First-principles data

DFT-PBEsol run on grain-boundary self-diffusion of Au along the Σ5 (210)[001] STGB in fcc Au (remark: the same calculation in r2SCAN missed its lab check) finished: Au vacancy formation energy = 0.26 eV, formation energy of the Au self-interstitial atom (SIA) = 0.60 eV